heavily Al-doped 4H-SiC (P6_3mc) with 2.78% substitution on the Si sublattice (1.3×10²¹ cm⁻³), dopants: neutral and periodic, site: hexagonal, neighbors: 4 C, lattice: undoped r2SCAN, site symmetry: 3m, SOC: off | HSE06 on r2SCAN geometries (remark: not checked against measurements; another form is close in energy, and other methods may prefer it) | ΔE_V on doping (host-core aligned): 0.184 eV | remaining spectral weight at the top of the valence band: 89 % | fraction of the valence band edge state on aluminum: 2.5 % | E_C(doped) − E_C(undoped) with the host cores aligned: 0.068 eV | unfolded spectral weight of the conduction band minimum: 99 % | Al contribution to the conduction band minimum: 0.8 %
reaction Ti(CH3)* + H* → Ti* + CH4* on Si-terminated C54-TiSi2(111) | harmonic transition-state theory on optB88-vdW//rev-vdW-DF2 (remark: the same calculation in rev-vdW-DF2 missed its lab check on barriers; the saddle is only one stage's, and another may be higher; DFT didn't follow the whole path) | base-10 logarithm of the per-site forward rate constant in s⁻¹ at 200 °C and unit coverages: 7.5 | base-10 logarithm of the per-site forward rate constant in s⁻¹ at 300 °C and unit coverages: 8.3 | base-10 logarithm of the per-site forward rate constant in s⁻¹ at 400 °C and unit coverages: 8.9 | log10 of the site-normalized backward rate constant in s⁻¹ at unit coverages, 300 °C: 7.6
the aqueous oxidation of the Si-Ge bond of SiH2F-GeH3 (a cluster model of SiGe) by peracetic acid, 3 further explicit waters, etchant at 1 mol/L, multistep oxidation | ωB97M-V/C-PCM//B3LYP-D4 (remark: this method missed its lab check; ωB97M-V's barriers for Ge and SiGe are far above those from measured etch rates) | Gibbs free energy barrier at 25 °C (largest rise from the reactants or any preceding minimum): 83.3 kJ/mol | log₁₀(k_TST/s⁻¹) per bond (25 °C, [etchant] = 1 M): -1.8
wurtzite polymorph of Al0.83Sc0.17N with 4.17 vacancies per 100 cation sites charge-balanced by 4.17 vacancies per 100 N sites, stress-free, Al38Sc8N46 SQS supercell, one configuration, monodomain | LDA | d33 piezoelectric coefficient: 20.9 pm/V | d31 piezoelectric coefficient: -7.3 pm/V | d15 piezoelectric coefficient: -3.0 pm/V | effective thin-film piezoelectric constant d33,f, clamped in plane, along c: 12.28 pm/V
an interstitial O2 molecule in amorphous InGaZnO4 of low density (5.53 g/cm³), at a site beside a void where it rests at charge 0 as a triplet O2 molecule, with O bonded to no metal, and O bonded to no metal | HSE (remark: a learned potential made the glass; not checked against measurements, and a related check on crystals missed; one site in one model) | effective U parameter (correlation energy): 0.36 eV
originally adsorbate-free (111) facet of bixbyite Y2O3 after an uptake of 3.1 HF per nm², removal of one surface atom as YF3(g), 1.94 nm² surface cell | RPBE//r2SCAN+rVV10 (remark: not checked against measurements; an upper bound) | removal energy of the most easily removed site found, with surface species providing any ligands: 4.40 eV
Y-doped polar orthorhombic Hf0.5Zr0.5O2 (Pca2₁) with Y on 6.25% of cation sites and charge-compensating vacancies on 1.56% of O sites, (001) epitaxial film, +3% biaxial strain, alloy modeled by one Hf15Zr15Y2O63 SQS, polarization reversal of 32 formula units along the lowest path found without constraints | HSE06 on r2SCAN+rVV10 geometries | computed band-gap energy (at the transition state): 4.97 eV
methylated a-SiO2 (SiOCH model) with 2.8 Si-CH3 and 1.4 OH per nm², reaction [C8H17O3P]H* + Ru(EtCp)2 → [C8H17O3P]Ru(EtCp)* + EtCpH (Ru(EtCp)2 = bis(ethylcyclopentadienyl)ruthenium) at a full inhibitor layer of octylphosphonic acid (bound by OctPO3H2 + OH* → PC8H18O3* + H2O; 0.7 per nm²), 1.45 nm² supercell | r2SCAN+rVV10 (remark: an unconfirmed saddle; one patch of a glass that a learned potential made; the slab may have a lower form) | reacting H···C separation at the transition state: 1.45 Å | reacting Ru···O separation at the transition state: 2.22 Å | reacting O···H separation at the transition state: 1.18 Å | reacting Ru-C distance at the transition state, shortest of 5: 2.10 Å | longest of the 5 reacting Ru–C distances at the transition state: 3.05 Å
amorphous InGaZnO_x (In/Ga/Zn molar ratio 5/1/6), Ga atom (neighbours O at 1.82, 1.90, 1.94 and 1.96 Å; H at 1.78 Å; nearest metal Zn at 3.11 Å; 1.78 Å from the defect) at interstitial H (charge 0; as H on metal; nearest metals Ga at 1.8 Å, Zn at 2.6 Å, Zn at 2.7 Å, Ga at 2.7 Å and In at 3.1 Å) | HSE06 on r2SCAN geometries (remark: a learned potential made the glass; this form is never the stable one in HSE06) | atomic s spin population ρ_s in the PAW sphere: -0.007 electrons | p-projected spin density integrated over the atomic PAW sphere: 0.002 electrons | d-orbital spin population in the atom's PAW sphere: 0.022 electrons
HI adsorbed on the Si-terminated (10-11) surface of hexagonal MoSi2 | r2SCAN+rVV10//rev-vdW-DF2 (remark: the same calculation in rev-vdW-DF2 missed its lab check on binding energies; some starts fell apart, so it may be short-lived) | adsorption Gibbs free energy ΔG_ads(T, p) at T = 200 °C and p = 10 Pa, harmonic approximation: 0.72 eV | adsorption Gibbs free energy ΔG_ads(T, p) at T = 300 °C and p = 10 Pa, harmonic approximation: 0.93 eV | adsorption Gibbs free energy ΔG_ads(T, p) at T = 400 °C and p = 10 Pa, harmonic approximation: 1.14 eV
abstraction HfI4(g) + H(g) → HfI3(g) + HI(g) | r2SCAN-D4//ωB97X-D3(BJ) (remark: the same calculation in ωB97M-V missed its lab check on activation energies; the saddle lies below the separated products; a lower saddle may exist; part of the path wasn't followed, so the barrier may be higher; strong spin-orbit coupling is left out) | transition-state enthalpy at 298 K (relative to the separated reactants, doublet path): 35.4 kJ/mol
initially clean buckled-dimer Si(100)-p(2×2) with 13.5 F atoms added per nm², one impact of a neutral 25 eV Ar atom, incident along the normal, on a line that passes 1.99 Å from F 0.9 Å above the top and 1.23 Å from F 0.2 Å below the top, slab at 0 K, at the moment of the greatest force on the projectile | r²SCAN (remark: not checked against measurements; one trajectory, not a mean) | E_pot relative to the resting slab plus the isolated projectile: 5.83 eV
aluminium (Fm-3m), under equibiaxial tensile strain in the (111) plane, relaxed along the normal | r²SCAN | minimum acoustic tensor eigenvalue ρv² under 10% biaxial strain: 10.0 GPa
w-GaN:La with La at 16.7% of cation sites, (0001) film, in-plane biaxial strain +2%, a single quasi-random Ga40La8N48 configuration | HSE06 on r2SCAN+rVV10 geometries (remark: this method missed its lab check) | computed band-gap energy (counting any defect levels): 2.47 eV
dissociation of adsorbed SiHF3 into adsorbed SiF3 and adsorbed H on the Ru/Si-terminated (110) surface of CsCl-type RuSi | rev-vdW-DF2 (remark: this method missed its lab check; a pose with a barely broken bond is lower; the path may rise further; it probably has a faster way to split; only an estimate, as no saddle converged) | barrier height from the adsorbed reactant to the transition state: 0.04 eV
wurtzite Al0.67Sc0.33N with Mg on 4.17% of the cation sites and Hf on 4.17% of the cation sites, stress-free, one quasi-random Al28Sc16Hf2Mg2N48 cell | r2SCAN+rVV10 | density: 3.755 g/cm^3 | effective polar phonon frequency normal to the c axis: 604 cm⁻¹ | effective frequency of polar phonons polarised along c: 475 cm⁻¹
Mo(110), with half a layer of O in threefold hollows (2×1), surface O atom (bonded to 3 Mo, and to Si of the adsorbate; 0.1 Å above the adsorbate-free surface's top heavy atom) beside intact adsorbed SiMe2(NMe2)2, coverage 0.89 per nm² | r2SCAN on r2SCAN+rVV10 geometries | Bader effective charge of oxygen in the ground state: -1.28 e | Bader charge on O in the core-hole state, including the charge of the hole: -0.86 e
(100) slab in vacuum with 4 cation layers cleaved from bulk rock-salt GaN (space group Fm-3m), pristine surface | r2SCAN+rVV10 (remark: not checked against measurements) | ⟨q_Bader⟩ of cations in cation layer 1 (surface layer = 1, average of both faces): 1.67 e | ⟨q_Bader⟩ of cations in cation layer 2 (surface layer = 1, average of both faces): 1.71 e
first intermediate formed when H2PO4⁻ cleaves the Si-N bond of Si(OH)3-N(SiH3)2 (a silicon nitride model cluster) in water, 3 further explicit waters, etchant at 1 mol/L, associative path; at this point: adduct | ωB97M-V/SMD//B3LYP-D4 | Wiberg bond index (WBI) for the Si-N bond to the departing group: 0.69 | intrinsic atomic orbital (IAO) charge on the Si center: 1.82 e | IAO charge on the leaving N: -1.34 e
amorphous Si3N4 with 4.3 F and 4.3 NH per nm², etch step (*N)3SiF + HF(g) → (*N)2SiF2 + *NH (HF breaking the Si-N back bond), at the Si that starts bonded to F at 1.58, N at 1.73, N at 1.77 and N at 1.80 Å, whose 1.80 Å bond breaks, 1.16 nm² cell | r2SCAN+rVV10 (remark: this method missed its lab check on barriers; its edge-sharing tetrahedra may be unusually reactive; one patch of a glass that a learned potential made; one site of one small amorphous model; the surface is metastable, as it has a lower form) | barrier height ΔE‡ above the adsorbed pre-reaction complex: 0.97 eV | TS energy relative to isolated reactants: 0.47 eV | reverse activation barrier: 2.52 eV
α-TeO2 (P41212), In on Te's site, in the growth that favours it most, with chemical potentials relative to the elements of -3.34 eV for In and -0.97 eV for Te | r2SCAN with HSE06 band edges (remark: not checked against measurements) | defect formation energy at the valence band maximum (q = -1): 3.40 eV | defect formation energy at the valence band maximum (q = -2): 6.90 eV | defect formation energy at the valence band maximum (q = -3): 9.77 eV | defect formation energy at mid-gap: 1.32 eV
the gas-phase dissociation InMe3(NCMe)⁻ → InMe3⁻ + MeCN, NCMe: acetonitrile | ωB97M-V//ωB97X-D3(BJ) (remark: not checked against measurements) | ΔE of dissociation at 0 K: 0.36 eV
w-Al0.67Sc0.33N:Ga with Ga at 16.7% of cation sites, (0001) film, in-plane biaxial strain -3%, a single quasi-random Al24Sc16Ga8N48 configuration | r2SCAN+rVV10 (remark: this method missed its lab check) | electronic dielectric constant in the basal plane: 5.13 | ε_zz^∞ (z ∥ c): 5.33
HfCuGe2 (P4/nmm), cell and coordinates from the r²SCAN meta-GGA | r2SCAN + spin-orbit coupling + Boltzmann transport with a constant mean free path (remark: not checked against measurements) | [ρ(B) − ρ(0)]/ρ(0) (orbital, B ⊥ J, mean of three axes, Bλ = 100 T nm): 2.1 % | [ρ(B) − ρ(0)]/ρ(0) (orbital, B ⊥ J, mean of three axes, Bλ = 1000 T nm): 62 % | longitudinal orbital magnetoresistance Δρ/ρ at Bℓ = 100 T nm, averaged over three axes: 1.2 % | longitudinal orbital magnetoresistance Δρ/ρ at Bℓ = 1000 T nm, averaged over three axes: 30 %
gaseous AlCl3(py)⁺, doublet, cation of: trichloro(pyridine)aluminium | ωB97X-D3(BJ) | zero-point energy: 2.652 eV
amorphous Hf2Si2O5N2, reaction Si-O + H2O → Si-OH + H-O of one molecule with one Si-O bond, lowest found in a search over such bonds | r2SCAN on r2SCAN+rVV10 geometries (remark: barely checked against measurements; a learned potential made the glass; probably about 0.2 eV too low, to judge by coupled cluster on molecules; the search is unsure in glasses with a metal; the attacked bond doesn't fully break) | relative TS energy ΔE_TS (w.r.t. the gas-phase reactant and guest-free glass): 0.06 eV
P at the Σ7 (0001) twist GB in hcp Ru, 1 solute atom per 1.33 nm² | RPBE (remark: only its sign in r2SCAN was checked against measurements) | Rice-Wang strengthening energy per solute atom (positive = strengthening, negative = embrittling), solute in its most stable site on either fracture surface: -1.42 eV
W (Im-3m), free-standing 1.75 nm thick (100) film, 11 atomic layers | PBEsol on rescaled r2SCAN geometries | Fermi-level DOS per atom: 0.688 states/(eV atom)
breaking of the boron–oxygen bond of B(OH)2–OSi(OH)3, a molecular model of borosilicate glass, by solvent water, associative route in pure H₂O, 3 explicit waters in addition to the reactants | ωB97M-V/SMD//B3LYP-D4 (remark: this method missed its lab check) | ΔE_elec of the product complex vs. separated reactants: -43.0 kJ/mol
a-Al2O3 (7.2 OH/nm²), MoCl5 adsorbed on a full inhibitor layer of pivalic acid (bound by tBuCOOH + OH* → C5H9O2* + H2O; 3.6 per nm²), 1.11 nm² supercell | rev-vdW-DF2//r2SCAN+rVV10 (remark: not checked against measurements; one patch of a glass that a learned potential made; the slab has a lower form) | adsorption energy for molecular (undissociated) adsorption, negative if favorable: -0.36 eV
Cu(111) (clean surface), reaction HfI4 → HfI3* + I* at a full inhibitor layer of acetic acid (bound by AcOH → C2H3O2* + ½ H2; 6.7 per nm²), 1.48 nm² supercell | rev-vdW-DF2//r2SCAN+rVV10 (remark: not checked against measurements; a higher saddle may lie on the way; from a constrained structure, not a true saddle; the inhibitors move aside, over an unknown barrier; the top may be a constrained point on the way into the layer) | E_TS relative to the separated reactants: 0.38 eV | shift of the transition-state energy by the inhibitor, inhibited less uninhibited surface, each at its best site: 2.35 eV
(32-51) twin boundary in hcp Hf | r²SCAN (remark: not checked against measurements) | ideal fracture energy referenced to plain, relaxed crystal surfaces: 3.18 J m⁻² | energy per unit area to cleave the defect-free crystal along the boundary planes: 4.08 J m⁻²